Formula	Symmetry	System	Theory	Remark	Result
hydroxylated monoclinic HfO2(-111), with 2.3 terminal OH and 2.3 bridging OH per nm²	-	reaction O-H* + MoO2Cl2 → O-MoO2Cl* + HCl, 1.31 nm² cell, gas at 10 Pa	transition-state theory on optB88-vdW//r2SCAN+rVV10	r2SCAN+rVV10 missed its lab check on sticking probabilities; a lower path may exist; with estimated vibrations	log10 of net reaction events per site per second at 150 °C, disregarding competing reactions 4.3; log10 of net reaction events per site per second at 250 °C, disregarding competing reactions 4.2; log10 of net reaction events per site per second at 350 °C, disregarding competing reactions 4.2; log10 of net reaction events per site per second at 450 °C, disregarding competing reactions 4.1
SrNbO3	Pnma	r2SCAN structure, axes a < c < b	HSE06	-	Fermi velocity averaged over the Fermi surface 7.64 ×10⁵ m/s
Hf0.5Zr0.5O2 in the polar orthorhombic Pca2_1 structure with Gd replacing 3.12% and Sc replacing 3.12% of the cations, charge-balanced by vacancies on 1.56% of the O sites	-	stress-free, one quasi-random Hf15Zr15GdScO63 cell	PBEsol	-	mean static dielectric constant at fixed strain 24.8; static dielectric constant along the long a axis at fixed strain 21.4; static dielectric constant along b at fixed strain 26.3; static dielectric tensor component ε33 at fixed strain, with 3 along the polar axis c 26.6
silicon	-	defect pair of a substitutional C atom and a vacancy, net spin 0 μB at charge 0 and 1 μB at charge -1	HSE06	the spin is unsure; may be a broken-symmetry spin state; such barriers missed their lab check, and real ones can be far lower	Marcus hole-capture barrier, q = -1 0.53 eV
Al(CH3)3 adsorbed on Al/Ni-terminated NiAl(110) precovered with 8.5 CO per nm²	-	0.94 nm² cell	rev-vdW-DF2	it may split as it lands	maximum Al-C bond length within the adsorbate 1.98 Å
a Ge dangling bond (backed by two Ge and one O) with added F near the interface of HfO2 on Ge(001)	-	0.3 Å into the Ge from interface 2, the lower (001) face of Ge against HfO2	r2SCAN	one site in one model; the site was built around H, so may be tight; a lower structure may be missing; not checked against measurements	dissociation energy for release of a free F atom, defect charge q = 0 in both initial and final states 4.52 eV; F detachment energy to a free atom (electron chemical potential at the Ge valence band top, positive if bound) 4.37 eV; binding energy referenced to a single F atom in vacuum (Fermi level midway between the Ge VBM and CBM, positive for exothermic binding) 4.24 eV; BE relative to gas-phase atomic F (EC − EF = 0 in Ge, positive = favorable binding) 4.11 eV
N on O's site in a stack of amorphous ZrO2 between TiN(001) electrodes	-	2.1 Å from the electrode's outer plane at interface 1, at a site bonded to 1 Ti + 3 Zr, 8.6×10¹³ per cm²	HSE06	one site in one model; includes another atom's leaving its site; includes a wider rearrangement of the stack; another form of the defect shifts it differently; the oxide holds a little charge at the Fermi level; only its sign was checked against measurements	electron barrier shift (positive for an increase in effective work function) -0.21 eV
Langmuir–Hinshelwood step Al(N(CH3)2)3* + TiBr4* → Al(N(CH3)2)3Br* + TiBr3* on the Al-terminated Al3Ti(110) slab	-	-	rev-vdW-DF2	-	d(Ti–Br) at the transition state for the bond being cleaved 3.11 Å; Al-Br bond length in the transition state (forming bond) 2.98 Å; imaginary frequency of the transition state (magnitude, rigid slab) 91 cm⁻¹; net Bader charge of the adsorbate at the transition state -2.05 e; ΔE_ZPE‡ for the forward reaction 0.01 eV
amorphous mixed oxide of indium, gallium and zinc in the atomic proportions 5:1:6	-	Ga atom (with a share of the trapped electrons; neighbours O at 1.82, 1.86 and 1.91 Å; nearest metal In at 2.71 Å; 1.48 Å from the defect) at an O vacancy (charge 0; the missing O was bonded to 1 In, 1 Ga and 2 Zn; nearest metals Ga at 1.5 Å, In at 2.0 Å, Zn at 2.1 Å, Zn at 2.8 Å and Zn at 2.9 Å)	r2SCAN ΔSCF	not checked against measurements; a learned potential made the glass	Ga 2p chemical shift in binding energy, referenced to the average of all Ga sites in the defect-free film -0.55 eV
amorphous indium gallium oxide with an atomic In:Ga ratio of 1:2	-	O atom (bonded to 2 In and 1 Ga; 3.09 Å from the defect) at an O vacancy (charge 0; the missing O was bonded to 1 In and 2 Ga; nearest metals Ga at 1.6 Å, Ga at 1.8 Å, In at 2.2 Å, Ga at 3.2 Å and Ga at 3.5 Å)	HSE06 on r2SCAN geometries	such values missed their lab check; a learned potential made the glass	NQCC C_Q for ¹⁷O 5.58 MHz
low-density a-InGaZnO4 model with ρ = 5.24 g·cm⁻³	-	Zn atom (bonded to 4 O; 2.72 Å from the defect) at an O vacancy holding one H (charge -1; as H on metal; the missing O was bonded to 1 In, 1 Ga and 1 Zn; nearest metals Ga at 1.8 Å, Zn at 2.1 Å, In at 2.3 Å, Zn at 2.9 Å and Zn at 3.2 Å)	r2SCAN	such values missed their lab check; a learned potential made the glass; it may ionize in a larger cell; metals trap two of the electrons, and in HSE06 such forms are almost never as stable as charge +1; the sign means little, as η is near 1	⁶⁷Zn quadrupole coupling constant (C_Q) -13.5 MHz; EFG asymmetry parameter η 0.90
Ti2GaN	P63/mmc	r2SCAN structure	HSE06	-	G/A (ballistic) across (0001) 0.465 ×10¹⁵ S/m²; G/A (ballistic) across (10-10) 0.442 ×10¹⁵ S/m²; G/A (ballistic) across (11-20) 0.438 ×10¹⁵ S/m²; G/A (ballistic) across (10-11) 0.458 ×10¹⁵ S/m²